Crystal  Space group  Method  Result
ScPtZn11  C2/m  DFT-r2SCAN  Sc 3d orbital occupancy per atom 2.3; occupied Sc 3d band center relative to the Fermi level -1.59 eV; Pt 5d orbital occupancy per atom 9.3; occupied Pt 5d band center relative to the Fermi level -3.90 eV; Zn 3d orbital occupancy per atom 10; occupied Zn 3d band center relative to the Fermi level -7.76 eV
LaYMn2Si4  Pm  DFT-r2SCAN  La 5d orbital occupancy per atom 2.4; occupied La 5d band center relative to the Fermi level -2.68 eV; La 4f orbital occupancy per atom 0.2; occupied La 4f band center relative to the Fermi level -1.86 eV; Y 4d orbital occupancy per atom 2.2; occupied Y 4d band center relative to the Fermi level -2.61 eV
Sr2Au2Ge3  Cmcm  DFT-r2SCAN  Au 5d orbital occupancy per atom 9.7; occupied Au 5d band center relative to the Fermi level -4.65 eV; Ge 4s orbital occupancy per atom 1.6; occupied Ge 4s band center relative to the Fermi level -8.53 eV; Ge 4p orbital occupancy per atom 3.3; occupied Ge 4p band center relative to the Fermi level -2.78 eV
antiperovskite Ti3TlC  -  DFT-r2SCAN  C 2p orbital occupancy per atom 3.4; occupied C 2p band center relative to the Fermi level -3.79 eV
Ba2ZnSe2F2  P-4m2  DFT-r2SCAN  F 2p orbital occupancy per atom 5.7; F 2p-band center vs. VBM (occupied states) -4.53 eV
Ba(ClO4)2·3H2O  P63/m  DFT-r2SCAN  Ba 5p orbital occupancy per atom 6.0; Ba 5p-band center vs. VBM (occupied states) -9.81 eV; H 1s orbital occupancy per atom 0.3; H 1s-band center vs. VBM (occupied states) -6.27 eV; Cl 3p orbital occupancy per atom 1.4; Cl 3p-band center vs. VBM (occupied states) -7.12 eV
ZrAgZnIn  Pmmm  DFT-r2SCAN  Zr 4d orbital occupancy per atom 3.4; occupied Zr 4d band center relative to the Fermi level -1.53 eV; Ag 4d orbital occupancy per atom 9.7; occupied Ag 4d band center relative to the Fermi level -4.92 eV; Zn 3d orbital occupancy per atom 10; occupied Zn 3d band center relative to the Fermi level -7.07 eV
MgPtNpO6  P-31c  DFT-r2SCAN  Pt 5d orbital occupancy per atom 7.5; Pt 5d-band center vs. VBM (occupied states) -3.96 eV; Np 6d orbital occupancy per atom 1.6; Np 6d-band center vs. VBM (occupied states) -4.27 eV; Np 5f orbital occupancy per atom 3.6; Np 5f-band center vs. VBM (occupied states) -1.50 eV
Ru2Si  Cm  DFT-r2SCAN  Ru 4d orbital occupancy per atom 7.3; occupied Ru 4d band center relative to the Fermi level -3.05 eV; Si 3p orbital occupancy per atom 2.6; occupied Si 3p band center relative to the Fermi level -4.65 eV
Ba2SrFe2O6  I4/mmm  r2SCAN+U  Ba 5p orbital occupancy per atom 5.9; Ba 5p-band center vs. VBM (occupied states) -10.98 eV; Fe 3d orbital occupancy per atom 5.8; Fe 3d-band center vs. VBM (occupied states) -5.25 eV; O 2p orbital occupancy per atom 5.3; O 2p-band center vs. VBM (occupied states) -1.95 eV
ordered Rb0.5Li0.5MnBr3  C2/c  r2SCAN+U+rVV10  Rb 4p orbital occupancy per atom 6.0; Rb 4p-band center vs. VBM (occupied states) -9.11 eV; Mn 3d orbital occupancy per atom 5.2; Mn 3d-band center vs. VBM (occupied states) -3.00 eV; Br 4p orbital occupancy per atom 5.7; Br 4p-band center vs. VBM (occupied states) -1.51 eV
KAgHg2Cl6  C2/c  r2SCAN+rVV10  K 3p orbital occupancy per atom 6.0; K 3p-band center vs. VBM (occupied states) -12.30 eV; Ag 4d orbital occupancy per atom 9.9; Ag 4d-band center vs. VBM (occupied states) -1.68 eV; Hg 5d orbital occupancy per atom 9.9; Hg 5d-band center vs. VBM (occupied states) -6.21 eV
MgSn5Br12  C2/m  r2SCAN+rVV10  Sn 5s orbital occupancy per atom 2.0; Sn 5s-band center vs. VBM (occupied states) -4.97 eV; Sn 5p orbital occupancy per atom 1.4; Br 4p orbital occupancy per atom 5.4; Br 4p-band center vs. VBM (occupied states) -2.44 eV
Tl2InSn2Cl7  Imm2  r2SCAN+rVV10  Sn 5s orbital occupancy per atom 1.8; Sn 5s-band center vs. VBM (occupied states) -5.10 eV; Sn 5p orbital occupancy per atom 1.5; Cl 3p orbital occupancy per atom 5.4; Cl 3p-band center vs. VBM (occupied states) -2.96 eV
MnAuSb2  Pm  DFT-r2SCAN  Mn 3d orbital occupancy per atom 5.5; occupied Mn 3d band center relative to the Fermi level -3.45 eV; Au 5d orbital occupancy per atom 9.6; occupied Au 5d band center relative to the Fermi level -5.12 eV; Sb 5s orbital occupancy per atom 1.8; occupied Sb 5s band center relative to the Fermi level -9.35 eV
CsPbMoF6  Imma  r2SCAN+U  Mo 4d orbital occupancy per atom 3.9; Mo 4d-band center vs. VBM (occupied states) -2.69 eV; F 2p orbital occupancy per atom 5.6; F 2p-band center vs. VBM (occupied states) -4.24 eV
C14H9N3O3  P21  r2SCAN+rVV10  C 2p orbital occupancy per atom 2.7; C 2p-band center vs. VBM (occupied states) -4.80 eV; H 1s orbital occupancy per atom 0.7; H 1s-band center vs. VBM (occupied states) -5.64 eV; O 2p orbital occupancy per atom 4.3; O 2p-band center vs. VBM (occupied states) -4.13 eV
ScCo2B2C  I4/mmm  DFT-r2SCAN  Sc 3d orbital occupancy per atom 1.7; occupied Sc 3d band center relative to the Fermi level -3.15 eV; Co 3d orbital occupancy per atom 7.8; occupied Co 3d band center relative to the Fermi level -2.26 eV; B 2p orbital occupancy per atom 2.7; occupied B 2p band center relative to the Fermi level -4.64 eV
CsTcO4  Pnma  DFT-r2SCAN  Cs 5p orbital occupancy per atom 6.0; Cs 5p-band center vs. VBM (occupied states) -4.95 eV; Tc 4d orbital occupancy per atom 4.2; Tc 4d-band center vs. VBM (occupied states) -3.74 eV; O 2p orbital occupancy per atom 4.7; O 2p-band center vs. VBM (occupied states) -1.42 eV
SrPa2Se6  P-31m  r2SCAN+rVV10  Pa 6d orbital occupancy per atom 2.7; Pa 5f orbital occupancy per atom 1.7; Pa 5f-band center vs. VBM (occupied states) -0.89 eV; Se 4p orbital occupancy per atom 4.5; Se 4p-band center vs. VBM (occupied states) -1.49 eV
Ce2W3O12  C2/c  r2SCAN+U  Ce 5d orbital occupancy per atom 1.0; Ce 5d-band center vs. VBM (occupied states) -5.55 eV; Ce 4f orbital occupancy per atom 1.2; Ce 4f-band center vs. VBM (occupied states) -0.28 eV; W 5d orbital occupancy per atom 3.0; W 5d-band center vs. VBM (occupied states) -6.33 eV
Sr5GeSb2  Pnma  r2SCAN+rVV10  Sb 5p orbital occupancy per atom 4.9; Sb 5p-band center vs. VBM (occupied states) -1.38 eV
Ba2Sn2Sb2As  C2/m  r2SCAN+rVV10  Ba 5p orbital occupancy per atom 6.0; occupied Ba 5p band center relative to the Fermi level -13.47 eV; Sn 5s orbital occupancy per atom 1.6; occupied Sn 5s band center relative to the Fermi level -6.90 eV; Sn 5p orbital occupancy per atom 2.4; Sb 5s orbital occupancy per atom 1.7
TaNiAs2  Pnma  DFT-r2SCAN  As 4p orbital occupancy per atom 3.6; occupied As 4p band center relative to the Fermi level -4.51 eV